- AlCpI adsorbed on Al/Cu-terminated θ-CuAl2(101): rev-vdW-DF2 (remark: this method missed its lab check; some starts fell apart, so it may be short-lived) E$_{f}$ (vs. Al(s), CH$_{4}$(g), HI(g), H$_{2}$(g)) 3.68 eV
- gaseous Ta(NtBu)F2, name: (tert-butylimido)difluorotantalum: binary-encounter-Bethe (BEB) theory on G0W0 levels//ωB97X-D3(BJ) (remark: not checked against measurements) electron-impact total ionization cross section (TICS) at 10 eV 0.232 Å², electron-impact total ionization cross section (TICS) at 12 eV 0.914 Å², electron-impact total ionization cross section (TICS) at 15 eV 2.66 Å², electron-impact total ionization cross section (TICS) at 20 eV 7.13 Å², electron-impact total ionization cross section (TICS) at 30 eV 13.6 Å², electron-impact total ionization cross section (TICS) at 50 eV 19.1 Å²
- OH⁻-mediated Si–N bond breaking in the Si(OH)$_{3}$-NHSiH$_{3}$ cluster model of silicon nitride in water, associative path, 1 extra explicit water, 1 M etchant: PBE0-D3(BJ)/SMD//B3LYP-D4 (remark: this method missed its lab check; with so few waters the separated reactants lie too high, so the etchant seems too reactive) G(reactant complex) − G(separated reactants) at 25 °C -27.2 kJ mol⁻¹, relative Gibbs energy of TS1 (Si-O bond forming and H transfer, 25 °C, separated reactants taken as zero) 27.5 kJ mol⁻¹, G(first intermediate, adduct) − G(separated reactants) at 25 °C -8.8 kJ mol⁻¹, free energy of the hydrogen-transfer transition state TS2 with respect to the isolated reactants at 25 °C 24.1 kJ mol⁻¹, Gibbs free energy of the second intermediate (adduct) relative to the separated reactants at 25 °C 25.8 kJ mol⁻¹, Gibbs free energy of the product complex relative to the separated reactants at 25 °C -51.4 kJ mol⁻¹
- CoAl (space group Pm-3m), in uniaxial strain normal to (100), lateral lattice held: r2SCAN (remark: run without spin, though a magnetic state lies lower at the highest stress; past the first instability in r2SCAN) true tensile stress at 30% strain 35.9 GPa, true tensile stress at 33% strain 36.9 GPa, true tensile stress at 36% strain 37.9 GPa, true tensile stress at 39% strain 38.7 GPa, true tensile stress at 42% strain 39.5 GPa, true tensile stress at 45% strain 40.3 GPa
- reaction Rh(Me-amd)(CO)2* → Rh(CH3NC(CH3)NCH2)(CO)2* + H* on Rh(111) precovered with 10.2 H per nm², 1.57 nm² cell, Me-amd: N,N'-dimethylacetamidinate: r2SCAN+rVV10//rev-vdW-DF2 (remark: the same calculation in rev-vdW-DF2 missed its lab check on clean surfaces' barriers; the slab's lower magnetic state isn't used) transition-state energy relative to the gas-phase reactant -3.05 eV, transition-state energy relative to that on the clean surface, both referenced to the gas phase 0.35 eV
- non-crystalline In–Ga–Zn oxide with [In]:[Ga]:[Zn] = 5:1:3, Ga atom (bonded to 4 O; 3.57 Å from the defect) at an O vacancy with one H 2.5 Å away (charge -1; as H on metal; the missing O was bonded to 2 In, 1 Ga and 1 Zn; the metals nearest to the vacant site are In at 1.8 Å, In at 1.9 Å, In at 2.7 Å, In at 3.3 Å and Ga at 3.6 Å): r2SCAN (remark: such values missed their lab check; a learned potential made the glass; it may ionize in a larger cell; metals trap two of the electrons, and in HSE06 such forms are almost never as stable as charge +1) C_Q(⁷¹Ga) 13.8 MHz, quadrupolar asymmetry parameter η$_{Q}$ 0.62
- the reaction AlH(CH3)2* → Al(CH3)2* + H* on Al-terminated RuAl(100) precovered with 2.5 Me-amd per nm², 1.61 nm² cell, Me-amd: N,N'-dimethylacetamidinate: rev-vdW-DF2 d(Al–H) at the transition state for the bond being cleaved 3.79 Å, absolute value of the transition-state imaginary frequency, frozen slab 219 cm-1, q$_{Bader}$(ads) at the TS -0.47 e, ZPE difference between transition state and initial state -0.09 eV
- a-Ga$_{2}$O$_{3}$, O atom (bonded to 3 Ga; 2.23 Å from the defect) at an O vacancy (charge +2; the missing O was bonded to 3 Ga; nearest metals Ga at 2.2 Å, Ga at 2.5 Å, Ga at 2.5 Å, Ga at 3.0 Å and Ga at 3.6 Å): LAK on r2SCAN geometries (remark: such values missed their lab check; a learned potential made the glass) nuclear quadrupole coupling constant C_Q of ¹⁷O 6.34 MHz